| compound | space group | case | method | result |
|---|---|---|---|---|
| stannite-type GaZn$_{2}$CuS$_{4}$ | - | temperature: 300 | DFT-r2SCAN | four-phonon scattering rate of heat-carrying phonons normalized to their total rate at 300 K (Boltzmann equation, r2SCAN functional) 15 %; phonon MFP at 50% of cumulative κ$_{L}$ at 300 K from the Boltzmann transport equation with r2SCAN 307.3 nm |
| Ce$_{2}$N$_{2}$Te | I4/mmm, #139 | temperature: 300 | DFT-r2SCAN | four-phonon scattering rate of heat-carrying phonons normalized to their total rate at 300 K (Boltzmann equation, r2SCAN functional) 13 %; phonon MFP at 50% of cumulative κ$_{L}$ at 300 K from the Boltzmann transport equation with r2SCAN 16.9 nm |
| La2PtGeI2 | P3m1 | temperature: 300 | r2SCAN+D4 | four-phonon scattering rate of heat-carrying phonons normalized to their total rate at 300 K (Boltzmann equation, r2SCAN functional) 7 %; phonon MFP at 50% of cumulative κ$_{L}$ at 300 K from the Boltzmann transport equation with r2SCAN 37.6 nm |
| NiMgF$_{6}$ | P312, #149 | temperature: 300 | r2SCAN+U | four-phonon scattering rate of heat-carrying phonons normalized to their total rate at 300 K (Boltzmann equation, r2SCAN functional) 8 %; phonon MFP at 50% of cumulative κ$_{L}$ at 300 K from the Boltzmann transport equation with r2SCAN 25.4 nm |
| TiRa$_{2}$O$_{4}$ | C2/m, #12 | temperature: 300 | DFT-r2SCAN | four-phonon scattering rate of heat-carrying phonons normalized to their total rate at 300 K (Boltzmann equation, r2SCAN functional) 19 %; phonon MFP at 50% of cumulative κ$_{L}$ at 300 K from the Boltzmann transport equation with r2SCAN 9.9 nm |
| PaCuLa$_{2}$O$_{6}$ | P6$_{3}$/mmc, #194 | temperature: 300 | DFT-r2SCAN | four-phonon scattering rate of heat-carrying phonons normalized to their total rate at 300 K (Boltzmann equation, r2SCAN functional) 5 %; phonon MFP at 50% of cumulative κ$_{L}$ at 300 K from the Boltzmann transport equation with r2SCAN 71.3 nm |
| La$_{2}$GeBr$_{2}$ | R$\bar{3}$m, #166 | temperature: 300 | r2SCAN+D4 | four-phonon scattering rate of heat-carrying phonons normalized to their total rate at 300 K (Boltzmann equation, r2SCAN functional) 11 %; phonon MFP at 50% of cumulative κ$_{L}$ at 300 K from the Boltzmann transport equation with r2SCAN 34.1 nm |
| LuCuO2 | P63/mmc | temperature: 300 | DFT-r2SCAN | four-phonon scattering rate of heat-carrying phonons normalized to their total rate at 300 K (Boltzmann equation, r2SCAN functional) 11 %; phonon MFP at 50% of cumulative κ$_{L}$ at 300 K from the Boltzmann transport equation with r2SCAN 173.8 nm |
| LaTlSe$_{4}$ | P4/n, #85 | temperature: 300 | DFT-r2SCAN | four-phonon scattering rate of heat-carrying phonons normalized to their total rate at 300 K (Boltzmann equation, r2SCAN functional) 16 %; phonon MFP at 50% of cumulative κ$_{L}$ at 300 K from the Boltzmann transport equation with r2SCAN 6.1 nm |
| RaB$_{2}$S$_{4}$ | C2/c, #15 | temperature: 300 | r2SCAN+rVV10 | four-phonon scattering rate of heat-carrying phonons normalized to their total rate at 300 K (Boltzmann equation, r2SCAN functional) 7 %; phonon MFP at 50% of cumulative κ$_{L}$ at 300 K from the Boltzmann transport equation with r2SCAN 14.4 nm |
| LaCuSe2 | P21/c | temperature: 300 | r2SCAN+rVV10 | four-phonon scattering rate of heat-carrying phonons normalized to their total rate at 300 K (Boltzmann equation, r2SCAN functional) 13 %; phonon MFP at 50% of cumulative κ$_{L}$ at 300 K from the Boltzmann transport equation with r2SCAN 28.3 nm |
| Li$_{2}$GeS$_{3}$ | Imm2, #44 | temperature: 300 | DFT-r2SCAN | four-phonon scattering rate of heat-carrying phonons normalized to their total rate at 300 K (Boltzmann equation, r2SCAN functional) 14 %; phonon MFP at 50% of cumulative κ$_{L}$ at 300 K from the Boltzmann transport equation with r2SCAN 59.4 nm |
| TiCaO$_{3}$ | R3c, #161 | temperature: 300 | DFT-r2SCAN | four-phonon scattering rate of heat-carrying phonons normalized to their total rate at 300 K (Boltzmann equation, r2SCAN functional) 11 %; phonon MFP at 50% of cumulative κ$_{L}$ at 300 K from the Boltzmann transport equation with r2SCAN 13.1 nm |
| AlSiF$_{7}$ | Imma, #74 | temperature: 300 | DFT-r2SCAN | four-phonon scattering rate of heat-carrying phonons normalized to their total rate at 300 K (Boltzmann equation, r2SCAN functional) 25 %; phonon MFP at 50% of cumulative κ$_{L}$ at 300 K from the Boltzmann transport equation with r2SCAN 9.7 nm |
| Rh2S3 | R-3c | temperature: 300 | DFT-r2SCAN | four-phonon scattering rate of heat-carrying phonons normalized to their total rate at 300 K (Boltzmann equation, r2SCAN functional) 2 %; phonon MFP at 50% of cumulative κ$_{L}$ at 300 K from the Boltzmann transport equation with r2SCAN 124.5 nm |
| Sc$_{2}$YLuO$_{6}$ | Pmn2$_{1}$, #31 | temperature: 300 | DFT-r2SCAN | four-phonon scattering rate of heat-carrying phonons normalized to their total rate at 300 K (Boltzmann equation, r2SCAN functional) 14 %; phonon MFP at 50% of cumulative κ$_{L}$ at 300 K from the Boltzmann transport equation with r2SCAN 25.5 nm |
| beta-V2O5 | P21/m | - | r2SCAN+rVV10 | four-phonon scattering rate of heat-carrying phonons normalized to their total rate at 300 K (Boltzmann equation, r2SCAN functional) 8 %; vdW-corrected r2SCAN phonon thermal conductivity κ$_{ph}$ in the direction of best heat conduction at 300 K 11.7 W/m-K |
| UCaBa$_{2}$O$_{6}$ | P2$_{1}$/c, #14 | - | DFT-r2SCAN | four-phonon scattering rate of heat-carrying phonons normalized to their total rate at 300 K (Boltzmann equation, r2SCAN functional) 22 % |
| hexagonal Hg$_{2}$NBr | - | - | r2SCAN+rVV10 | four-phonon scattering rate of heat-carrying phonons normalized to their total rate at 300 K (Boltzmann equation, r2SCAN functional) 26 %; largest principal value of the r2SCAN BTE lattice thermal conductivity tensor at 300 K 2.91 W/m-K |
| ScSbO$_{4}$ | Cmmm, #65 | temperature: 300 | DFT-r2SCAN | four-phonon scattering rate of heat-carrying phonons normalized to their total rate at 300 K (Boltzmann equation, r2SCAN functional) 4 %; phonon MFP at 50% of cumulative κ$_{L}$ at 300 K from the Boltzmann transport equation with r2SCAN 63.5 nm |
| NbOCl$_{2}$ | C2, #5 | temperature: 300 | r2SCAN+D4 | four-phonon scattering rate of heat-carrying phonons normalized to their total rate at 300 K (Boltzmann equation, r2SCAN functional) 14 %; phonon MFP at 50% of cumulative κ$_{L}$ at 300 K from the Boltzmann transport equation with r2SCAN 19.1 nm |
| ZnCaNI | Cmcm, #63 | temperature: 300 | DFT-r2SCAN | four-phonon scattering rate of heat-carrying phonons normalized to their total rate at 300 K (Boltzmann equation, r2SCAN functional) 16 %; phonon MFP at 50% of cumulative κ$_{L}$ at 300 K from the Boltzmann transport equation with r2SCAN 25.7 nm |
| Al$_{3}$Be$_{3}$C$_{3}$N | R3m, #160 | temperature: 300 | DFT-r2SCAN | four-phonon scattering rate of heat-carrying phonons normalized to their total rate at 300 K (Boltzmann equation, r2SCAN functional) 3 %; phonon MFP at 50% of cumulative κ$_{L}$ at 300 K from the Boltzmann transport equation with r2SCAN 63.3 nm |
| half-Heusler RuZrTe | - | temperature: 300 | DFT-r2SCAN | four-phonon scattering rate of heat-carrying phonons normalized to their total rate at 300 K (Boltzmann equation, r2SCAN functional) 5 %; phonon MFP at 50% of cumulative κ$_{L}$ at 300 K from the Boltzmann transport equation with r2SCAN 53.4 nm |
| ThNF | P4/nmm | temperature: 300 | DFT-r2SCAN | four-phonon scattering rate of heat-carrying phonons normalized to their total rate at 300 K (Boltzmann equation, r2SCAN functional) 6 %; phonon MFP at 50% of cumulative κ$_{L}$ at 300 K from the Boltzmann transport equation with r2SCAN 7.5 nm |
| Mg$_{4}$YbS$_{5}$ | R$\bar{3}$m, #166 | temperature: 300 | DFT-r2SCAN | four-phonon scattering rate of heat-carrying phonons normalized to their total rate at 300 K (Boltzmann equation, r2SCAN functional) 12 %; phonon MFP at 50% of cumulative κ$_{L}$ at 300 K from the Boltzmann transport equation with r2SCAN 10.1 nm |
| ZrCeN$_{2}$Se | P3m1, #156 | temperature: 300 | DFT-r2SCAN | four-phonon scattering rate of heat-carrying phonons normalized to their total rate at 300 K (Boltzmann equation, r2SCAN functional) 6 %; phonon MFP at 50% of cumulative κ$_{L}$ at 300 K from the Boltzmann transport equation with r2SCAN 36.6 nm |
| P$_{2}$S | Imm2, #44 | temperature: 300 | DFT-r2SCAN | four-phonon scattering rate of heat-carrying phonons normalized to their total rate at 300 K (Boltzmann equation, r2SCAN functional) 10 %; phonon MFP at 50% of cumulative κ$_{L}$ at 300 K from the Boltzmann transport equation with r2SCAN 40.8 nm |
| AlCuSi$_{2}$P$_{4}$ | I$\bar{4}$, #82 | temperature: 300 | DFT-r2SCAN | four-phonon scattering rate of heat-carrying phonons normalized to their total rate at 300 K (Boltzmann equation, r2SCAN functional) 5 %; phonon MFP at 50% of cumulative κ$_{L}$ at 300 K from the Boltzmann transport equation with r2SCAN 441.7 nm |
| ScBiO$_{4}$ | Cmmm, #65 | temperature: 300 | DFT-r2SCAN | four-phonon scattering rate of heat-carrying phonons normalized to their total rate at 300 K (Boltzmann equation, r2SCAN functional) 4 %; phonon MFP at 50% of cumulative κ$_{L}$ at 300 K from the Boltzmann transport equation with r2SCAN 55.5 nm |
| alpha-UNa$_{2}$O$_{4}$ | - | temperature: 300 | DFT-r2SCAN | four-phonon scattering rate of heat-carrying phonons normalized to their total rate at 300 K (Boltzmann equation, r2SCAN functional) 15 %; phonon MFP at 50% of cumulative κ$_{L}$ at 300 K from the Boltzmann transport equation with r2SCAN 14.0 nm |
| TaOIBr | C2/m, #12 | temperature: 300 | r2SCAN+rVV10 | four-phonon scattering rate of heat-carrying phonons normalized to their total rate at 300 K (Boltzmann equation, r2SCAN functional) 12 %; phonon MFP at 50% of cumulative κ$_{L}$ at 300 K from the Boltzmann transport equation with r2SCAN 39.9 nm |